NdCrGe3 (P63/mmc, no. 194)
functional: r2SCAN
quadrupole coupling size (Ge): 9.05 MHz
highest NQR line (Ge): 1.51 MHz

Fe2Ni8Cu (C2/m, no. 12)
functional: r2SCAN
energy of formation: -0.04 eV/atom